| compound | symmetry | theory | N(E) within ~0.2 eV of E$_F$ [states/eV per atom] |
|---|---|---|---|
| tetragonal Hf$_2$GeAs$_3$ | P$\bar{4}$m2 | r²SCAN | 0.296 |